Calculations on a C atom (in a molecule with no bond to the surface; bonded to 2 H and 2 C; one of 2 alike) of intact adsorbed BuOH on β-Si₃N₄ (0001) facet functionalized with NH₂ at 6.0/nm² and NH at 6.0/nm² (coverage = 0.67/nm2) with r²SCAN ΔSCF on r²SCAN+rVV10 geometries (remark: not checked against measurements) yield a core-level C 1s binding-energy shift (relative to C bonded to 2 H and 2 C in gaseous BuOH, a mean over 2 such atoms) of -1.22 eV, an initial-state part of the C 1s shift (relative to C bonded to 2 H and 2 C in gaseous BuOH, a mean over 2 such atoms) of -0.31 eV and a final-state (screening) part of the C 1s shift (relative to C bonded to 2 H and 2 C in gaseous BuOH, a mean over 2 such atoms) of -0.91 eV. With HSE06 ΔSCF on r²SCAN+rVV10 geometries, we obtain for a C atom (in C5H7O2; bonded to 3 H and C; one of 2 alike) of reacted acetylacetone (enol) (split into C5H7O2 (on La) and H (on O)) on hydroxylated hexagonal La₂O₃(0001) surface at a coverage of 10.0 OH nm⁻² (coverage = 0.83/nm2) (remark: not checked against measurements; one of several forms of this termination; the surface is metastable, as it has a lower form; other products may be lower; a little less sure, as it converged slowly) a core-level C 1s binding-energy shift (relative to C bonded to 3 H and C in gaseous Hacac, a mean over 2 such atoms) of -1.87 eV. With PBEsol ΔSCF on r²SCAN+rVV10 geometries, we obtain for a C atom (bonded to 3 H and Al) of intact adsorbed AlMeCl2 on Ru(0001), with a full layer of H in fcc hollows (coverage 0.99 per nm²) (remark: not checked against measurements) a core-level C 1s binding-energy shift (relative to C bonded to 3 H and Al in gaseous AlMeCl2, after adding the adsorbate-free surface's work function) of -2.79 eV. Calculations on a C atom (in C4H10AlO; bonded to 3 H and C; one of 2 alike) of the adsorbed product of the step O-H* + AlMe2(OiPr) → O-AlMe(OiPr)* + CH4 on amorphous HfO2 with 6.7 OH per nm² (coverage 0.84 per nm²) with HSE06 ΔSCF on r²SCAN+rVV10 geometries (remark: not checked against measurements; one small patch, and a learned potential made the glass; the product may have lower forms) yield a core-level C 1s binding-energy shift (relative to C bonded to 3 H and C in gaseous AlMe2(OiPr)) of -0.58 eV. With PBEsol ΔSCF on r²SCAN+rVV10 geometries, we obtain for a C atom (in C3H11HfO3Si; bonded to 3 H and Si; one of 3 alike) of the adsorbed product of the step Hf-O-H* + SiMe3(NMe2) → Hf-O-SiMe3* + HNMe2 (earlier: HfCl4 binds at O-H and loses Cl as HCl, then H2O replaces the grafted group's Cl with OH, releasing HCl (three times)) on α-cristobalite SiO₂(101) surface with 4.9 single silanol groups per nm² (coverage = 0.61/nm2) (remark: not checked against measurements; the product may have lower forms) a core-level C 1s binding-energy shift (relative to C bonded to 3 H and Si in gaseous SiMe3(NMe2)) of -0.03 eV. With PBEsol ΔSCF on r²SCAN+rVV10 geometries, we obtain for a C atom (bonded to 3 H and N; one of 6 alike) of intact adsorbed Al(NMe2)3 on clean (0001)-oriented α-Al₂O₃ surface (coverage = 0.73/nm2) (remark: not checked against measurements; partly dissociated, with a bond stretched by over 18%) a core-level C 1s binding-energy shift (relative to C bonded to 3 H and N in gaseous Al(NMe2)3) of -0.45 eV. Calculations on a C atom (in C13H17HfO; bonded to 3 H and C; 3.8 Å above the adsorbate-free surface's top heavy atom) of the adsorbed product of the step Si-H* + Hf(MeCp)2Me(OMe) → Si-Hf(MeCp)2(OMe)* + CH4 on Si(100)-(2×1) with the dangling bond of every dimer atom saturated by one H (coverage = 0.85/nm2) with r²SCAN ΔSCF on r²SCAN+rVV10 geometries (remark: not checked against measurements; the product may have lower forms) yield a core-level C 1s binding-energy shift (relative to C bonded to 3 H and C in gaseous Hf(MeCp)2Me(OMe)) of -0.34 eV. Calculations on a C atom (in CH3; bonded to 3 H, and to 3 Rh of the surface; one of 2 alike) of the adsorbed product of the step AlMe2* → AlMe* + Me* (earlier: AlMe3 monomer dissociates at its bond to Me) on clean Rh(111) (coverage = 1.01/nm2) with RPBE ΔSCF on r²SCAN+rVV10 geometries (remark: not checked against measurements; the product may have lower forms) yield a core-level C 1s binding-energy shift (relative to C bonded to 3 H and Al in gaseous AlMe3, after adding the adsorbate-free surface's work function) of -0.35 eV.